Calculated properties

Q: What does rev-vdW-DF2//r2SCAN+rVV10 give for the reaction O-CrO2Cl* + H2O → O-CrO2(OH)* + HCl (co-reactant's ligand exchange; following O-H* + CrO2Cl2 → O-CrO2Cl* + HCl; the grafted Cr is bonded to one O of the surface) on α-cristobalite SiO2(101) surface with a single-silanol density of 4.9 nm⁻² (1.63 nm² cell) (remark: r2SCAN+rVV10 missed its lab check on barriers)?
A: The activation barrier (from the adsorbed state) is 0.85 eV, the transition-state energy (relative to the separated reactants) is 0.22 eV, the reverse barrier (from the adsorbed products) is 0.32 eV and the overall barrier (largest rise from any state to a later one, desorption included) is 0.86 eV.

Q: What does r2SCAN+rVV10 give for the etch step (*Ge)SiF3 + HF(g) → *GeH + SiF4(g) (HF breaking the last Si-Ge back bond) on (111)-oriented germanium in which every top surface atom carries one H atom (1.25 nm² cell) (remark: this method missed its lab check on barriers)?
A: The activation barrier (from the adsorbed state) is 1.38 eV, the transition-state energy (relative to the separated reactants) is 1.13 eV and the reverse barrier (from the adsorbed products) is 2.43 eV.

Q: What does HSE06-D3(BJ)//r2SCAN+rVV10 give for the etch step (*N)2SiF2 + HCl(g) → (*N)SiClF2 + *NH (HCl breaking the Si-N back bond; once the site has reacted with 1 HF; the site also has a dative bond to *NH2) on β-Si3N4(0001) with 6.0 F and 6.0 NH per nm² (1.50 nm² cell) (remark: r2SCAN+rVV10 missed its lab check on barriers)?
A: The activation barrier (from the adsorbed state) is 2.31 eV and the transition-state energy (relative to the separated reactants) is 1.96 eV.

Task: estimate the HSE06-D3(BJ)//r2SCAN+rVV10 result for the etch step (*Si)3SiCl + Br(g) → (*Si)2SiBrCl + *Si• (Br• breaking the Si-Si back bond) on Si(111), with one Cl on each top Si atom (1.15 nm² cell) (remark: this method missed its lab check on barriers; semilocal DFT tends to lower or remove radicals' barriers).
Answer: activation barrier (from the adsorbed state) 1.11 eV and reverse barrier 0.56 eV

Q: What does rev-vdW-DF2//r2SCAN+rVV10 give for the reaction Cl* + H* → HCl (ligand's removal by adsorbed hydrogen; following HCl → Cl* + H*) on clean Cu(111) (0.88 nm² cell) (remark: not checked against measurements)?
A: The activation barrier is 1.29 eV, the reverse barrier (from the adsorbed products) is 0.23 eV and the overall barrier (largest rise from any state to a later one, desorption included) is 1.29 eV.

Q: What does r2SCAN+rVV10 give for the etch step CF3I(g) → CF3 (on 1 O) + I (on 2 Hf), with the surface's O-Hf and Hf-O formed, and O-Hf and Hf-O parted (CF3I breaking its C-I bond) on bare monoclinic HfO2(001) (1.06 nm² cell) (remark: not checked against measurements; the surface is metastable, as it has a lower form)?
A: The activation barrier (from the adsorbed state) is 1.61 eV, the transition-state energy (relative to the separated reactants) is 0.82 eV, the reverse barrier is 3.99 eV and the overall barrier (largest rise from any state to a later one) is 1.61 eV.

Task: estimate the rev-vdW-DF2//r2SCAN+rVV10 result for the reaction PH3(g) + CH3* → PH2* + CH4(g) (exchange with a surface group; the molecule's H atom bonds to the surface group's C atom, and the rest of the molecule stays on the surface) at a surface Ga atom on otherwise clean GaAs(111)A-2×2 (a neighbouring As bears H, 1.66 nm² cell) (remark: not checked against measurements).
Answer: activation barrier (from the adsorbed state) 1.09 eV, transition-state energy (relative to the separated reactants) 0.58 eV and reverse barrier (from the adsorbed products) 1.46 eV